Computed values

When Ga2Ti2N (space group P-3m1) is calculated with DFT (r2SCAN), the mean atomic volume is 14 A^3/atom.
We ran DFT (r2SCAN) on Ir3ThB2 (space group P6/mmm) (remark: the magnetic order is undecided) and found that its largest atomic magnetic moment is 0.10 μ_B, its μ_0M_s is 0.00 T, its magnitude of the spin polarization at the Fermi level is 0.00 % and its energy advantage of parallel spin alignment over the best alternative arrangement is -3 meV per magnetic atom.